First-principles data

Formula & Functional & Remark & Energy change of the surface reaction, each species adsorbed on its own [eV] \\
\hline
cyclo[CH(SiCl$_{2}$)CHCHCHCH]* → C5H5* + SiCl$_{2}$* on the Si-terminated (011) surface of MnP-type RhSi (b < a < c) & rev-vdW-DF2 & not checked against measurements & 0.65 \\